Calculated properties

1. Si(001)-(2×1) with all other surface sites capped by H, reaction Ge2H6(g) → Ge2H5* + H* (dissociative adsorption) at the two atoms of one dimer (bare Si and bare Si), 2.36 nm² simulation cell: RPBE//r2SCAN+rVV10 (remark: r2SCAN+rVV10 missed its lab check on barriers) activation barrier (from the adsorbed state) 0.22 eV, transition-state energy (relative to the separated reactants) 0.32 eV, reverse barrier 2.12 eV, overall barrier (largest rise from any state to a later one) 0.32 eV
2. hydroxylated (101) face of α-cristobalite (SiO₂) bearing 4.9 Q³ silanols per nm², etch step (*O)3Si(OH) + H2O(g) + NH3(g) → (*O)2Si(OH)2 + *OH + NH3(g) (H2O breaking the Si-O back bond, with NH3 as the proton's relay), lateral cell size: 1.63 nm²: r2SCAN+rVV10 (remark: this method missed its lab check on barriers) activation barrier (from the adsorbed state) 1.02 eV, transition-state energy (relative to the separated reactants) -0.34 eV, reverse barrier (from the adsorbed products) 0.26 eV